First-principles data

Within r2SCAN+rVV10 on rescaled rev-vdW-DF2 geometries, F in place of one Al atom in the top plane of the Al-terminated NiAl(100) surface (remark: the same calculation in rev-vdW-DF2 missed its lab check on pure metals; metastable, as the impurity lies over 1 eV lower away from the site) is found to have a segregation energy relative to the equivalent site 5.7 Å below the surface (negative if this site is favored) of -2.03 eV.
Within PBEsol on r2SCAN geometries, interstitial F at the coherent twin boundary on (112) in Nb [Im-3m] (after sliding sideways from the ideal structure) (remark: not checked against measurements; may be too low, as whole planes slid; may not be converged with the cell's size) is found to have an E_seg at the most favorable fault site, negative for attraction to the fault of 0.147 eV.